[LDA] SnS2, sheet, two layers, turned 180°, S over S: binding energy of the two layers = 0.062 J/m²
[PBE+D3(BJ)] Sn1 Te2 Zn1, two-dimensional (2D) nanosheet, bilayer, parallel stacking, Te above a hollow site: binding energy of the two layers = 0.334 J/m²
[PBE+D3(BJ)] MoSe2, sheet, two layers, turned 180°, Se over Mo: binding energy of the two layers = 0.541 J/m²
[rev-vdW-DF2] SrPbPI, sheet, two layers, turned 180°, Pb over Sr: binding energy of the two layers = 0.264 J/m²
[rev-vdW-DF2] Mo1 S1 Se1, two-dimensional (2D) nanosheet, bilayer, 180° twist, S on top of Se: binding energy of the two layers = 0.239 J/m²
[PBE+D3(BJ)] Pt1 S1 Se1, two-dimensional (2D) nanosheet, bilayer, 180° twist, Se on top of Se: binding energy of the two layers = 0.505 J/m²
[vdW-DF-cx] MoS2, sheet, two layers, turned 180°, S over S: binding energy of the two layers = 0.311 J/m²
[SevenNet-l3i5+D3(BJ) (machine-learned potential)] Mo1 Se1 Te1, two-dimensional (2D) nanosheet, bilayer, 180° twist, Se on top of Te: binding energy of the two layers = 0.452 J/m²
[PBE+D3(BJ)] In1 S1, two-dimensional (2D) nanosheet, bilayer, parallel stacking, S above a hollow site: binding energy of the two layers = 0.289 J/m²
[PBE+D3(BJ)] Bi1 Sb1 Se2 Te1, two-dimensional (2D) nanosheet, bilayer, parallel stacking, Se over Te: binding energy of the two layers = 0.417 J/m²
[PET-OMAD-S+D3(BJ) (machine-learned potential)] ordered AlSe0.5S0.5, two-dimensional (2D) nanosheet, bilayer, parallel stacking, Se over Al: binding energy of the two layers = 0.417 J/m²
[PBE+D3(BJ)] Se2 Sn1, two-dimensional (2D) nanosheet, 2L, θ = 0°, Se aligned over a deeper Se atom: binding energy of the two layers = 0.351 J/m²
[rev-vdW-DF2] C1 Ge1, two-dimensional (2D) nanosheet, bilayer, 180° twist, C on top of C: binding energy of the two layers = 0.185 J/m²
[PBE+D3(BJ)] S1 Se1 Sn1, two-dimensional (2D) nanosheet, bilayer, 180° twist, Se on top of Sn: binding energy of the two layers = 0.317 J/m²
[PBE+D3(BJ)] Bi2 Se1 Te2, two-dimensional (2D) nanosheet, bilayer, 180° twist, Te on top of Bi: binding energy of the two layers = 0.404 J/m²
[PBE+D3(BJ)] Sb2 Te3, two-dimensional (2D) nanosheet, bilayer, 0° twist, Te atop Te: binding energy of the two layers = 0.246 J/m²
[PBE+D3(BJ)] Ga1 Se1, two-dimensional (2D) nanosheet, two monolayers stacked with a 180° twist, selenium over hollow sites: binding energy of the two layers = 0.295 J/m²
[PBE+D3(BJ)] WS2, sheet, two layers, parallel, S over W: binding energy of the two layers = 0.527 J/m²
[PET-MAD-S 1.6+D3(BJ) (machine-learned potential)] BiSbTe3, sheet, two layers, turned 180°, Te over Te: binding energy of the two layers = 0.178 J/m²
[PET-OMAD-S+D3(BJ) (machine-learned potential)] Cd1 I2, two-dimensional (2D) nanosheet, bilayer, 180° twist, I above subsurface I: binding energy of the two layers = 0.351 J/m²
[LDA] Bi2 Te3, two-dimensional (2D) nanosheet, bilayer, 180° twist, Te on top of Te: binding energy of the two layers = 0.104 J/m²
[r2SCAN+D3(BJ)] CdCl2, sheet, two layers, parallel, Cl over Cl: binding energy of the two layers = 0.111 J/m²
[r²SCAN] Bi1 Sb1 Se3, two-dimensional (2D) nanosheet, bilayer, 180° twist, Se on top of Se (remark: doubtful: it includes the strain energy of another functional's geometry): binding energy of the two layers = -0.005 J/m²
[LDA] Hf1 Se2, two-dimensional (2D) nanosheet, bilayer, 180° twist, Se above subsurface Se: binding energy of the two layers = 0.187 J/m²